{"compound": "monoclinic BiSbTe₃", "space_group": "No. 11", "system": "temperature: 300", "method": "derived from AMSET without the carriers' screening of phonons (r²SCAN's bands fitted to HSE06's, with spin-orbit coupling), and from the phonons' Boltzmann equation (r²SCAN+rVV10)", "ZT_max (p-type, T = 600 K, κph scaled from 300 K)": 1.01}
{"compound": "orthorhombic Cu₂TiTe₃", "space_group": "No. 59", "system": "temperature: 300", "method": "derived from AMSET without the carriers' screening of phonons (r²SCAN's bands fitted to HSE06's, with spin-orbit coupling), and from the phonons' Boltzmann equation (r²SCAN+rVV10)", "ZT_max (p-type, T = 600 K, κph scaled from 300 K)": 1.24}
{"compound": "orthorhombic CdZnSbAs", "space_group": "No. 29", "method": "derived from AMSET without the carriers' screening of phonons (r²SCAN's bands fitted to HSE06's, with spin-orbit coupling), and from the phonons' Boltzmann equation (r²SCAN)", "ZT_max (p-type, T = 600 K, κph scaled from 300 K)": 0.87}
{"compound": "Cu2ZnTiTe4", "space_group": "P-42m", "system": "temperature: 300", "method": "derived from AMSET without the carriers' screening of phonons (r²SCAN's bands fitted to HSE06's, with spin-orbit coupling), and from the phonons' Boltzmann equation (r²SCAN)", "ZT_max (p-type, T = 600 K, κph scaled from 300 K)": 0.33}
{"compound": "stannite Cu₂ZnSiTe₄", "system": "temperature: 300", "method": "derived from AMSET without the carriers' screening of phonons (r²SCAN's bands fitted to HSE06's, with spin-orbit coupling), and from the phonons' Boltzmann equation (r²SCAN+rVV10)", "ZT_max (p-type, T = 600 K, κph scaled from 300 K)": 0.36}
{"compound": "orthorhombic Cd₂SbAs", "space_group": "No. 29", "system": "temperature: 600, bands: hse06, carriers: holes, doping: 19", "method": "derived from AMSET without the carriers' screening of phonons (r²SCAN's bands fitted to HSE06's, with spin-orbit coupling), and from the phonons' Boltzmann equation (r²SCAN+rVV10)", "ZT_max (p-type, T = 600 K, κph scaled from 300 K)": 0.8}
{"compound": "monoclinic LiMg₂InSb₄", "space_group": "No. 7", "system": "temperature: 300", "method": "derived from AMSET without the carriers' screening of phonons (r²SCAN's bands fitted to HSE06's, with spin-orbit coupling), and from the phonons' Boltzmann equation (r²SCAN)", "ZT_max (p-type, T = 600 K, κph scaled from 300 K)": 0.66}
{"compound": "tetragonal LaAgSe₂", "space_group": "No. 113", "method": "derived from AMSET without the carriers' screening of phonons (r²SCAN's bands fitted to HSE06's, with spin-orbit coupling), and from the phonons' Boltzmann equation (r²SCAN+rVV10)", "ZT_max (p-type, T = 600 K, κph scaled from 300 K)": 0.31}
{"compound": "orthorhombic BaTaNbSe₄", "space_group": "No. 57", "system": "temperature: 300", "method": "derived from AMSET without the carriers' screening of phonons (r²SCAN's bands fitted to HSE06's, with spin-orbit coupling), and from the phonons' Boltzmann equation (r²SCAN)", "ZT_max (p-type, T = 600 K, κph scaled from 300 K)": 0.43}
{"compound": "ZrI2", "space_group": "P63/mmc", "system": "temperature: 300", "method": "derived from AMSET without the carriers' screening of phonons (r²SCAN's bands fitted to HSE06's, with spin-orbit coupling), and from the phonons' Boltzmann equation (r²SCAN+rVV10)", "ZT_max (p-type, T = 600 K, κph scaled from 300 K)": 0.76}
{"compound": "tetragonal AgCu₂VSe₄", "space_group": "No. 111", "system": "temperature: 300", "method": "derived from AMSET without the carriers' screening of phonons (r²SCAN's bands fitted to HSE06's, with spin-orbit coupling), and from the phonons' Boltzmann equation (r²SCAN)", "ZT_max (p-type, T = 600 K, κph scaled from 300 K)": 0.73}
{"compound": "IrZnIn2", "space_group": "P42/mnm", "system": "temperature: 300", "method": "derived from AMSET without the carriers' screening of phonons (r²SCAN's bands fitted to HSE06's, with spin-orbit coupling), and from the phonons' Boltzmann equation (r²SCAN)", "ZT_max (p-type, T = 600 K, κph scaled from 300 K)": 0.94}